{"compound": "FeCo7", "space_group": "Fm-3m", "system": "-1% biaxial strain in the (001) plane", "method": "MEAM (force field)", "energy relative to the unstrained cell [meV/atom]": 1.774, "mean in-plane stress, positive in tension [GPa]": -2.568}
{"compound": "Pd7In", "space_group": "I4/mmm, tetragonal", "system": "[001] axis strained uniaxially by -4.5%", "method": "GFN1-xTB (tight binding)", "energy relative to the unstrained cell [meV/atom]": 5.619, "uniaxial stress, positive in tension [GPa]": -1.998}
{"compound": "TiAl3-type VPt3", "system": "biaxially strained by +0.75% in the (100) plane", "method": "MACE-MPA-0 (machine-learned potential)", "energy relative to the unstrained cell [meV/atom]": 1.655, "mean in-plane stress, positive in tension [GPa]": 2.315}
{"compound": "Ir3Si2", "space_group": "P-3m1, trigonal", "system": "(0001) plane strained biaxially by +2%, remaining dimensions unchanged", "method": "MACE-MPA-0 (machine-learned potential)", "energy relative to the unstrained cell [meV/atom]": 20.54, "mean in-plane stress, positive in tension [GPa]": 10.83}
{"compound": "In2S3", "space_group": "Cc", "system": "-3% uniaxial strain along [010]", "method": "MACE-MPA-0 (machine-learned potential)", "energy relative to the unstrained cell [meV/atom]": 2.298, "uniaxial stress, positive in tension [GPa]": -0.863}
{"compound": "PdPtB", "space_group": "P2/m, monoclinic", "system": "biaxially strained by +2.25% in the (001) plane", "method": "PET-OMat-S (machine-learned potential)", "energy relative to the unstrained cell [meV/atom]": 5.878, "mean in-plane stress, positive in tension [GPa]": 2.967}
{"compound": "PdHF6", "space_group": "C2/m, monoclinic", "system": "biaxially strained by +0.75% in the (001) plane", "method": "rev-vdW-DF2", "energy relative to the unstrained cell [meV/atom]": -0.381, "mean in-plane stress, positive in tension [GPa]": 0.275}
{"compound": "SrCd2As2", "space_group": "P-3m1, trigonal", "system": "[0001] axis strained uniaxially by +0.8%", "method": "DFT-r2SCAN", "energy relative to the unstrained cell [meV/atom]": 0.300, "uniaxial stress, positive in tension [GPa]": 0.593}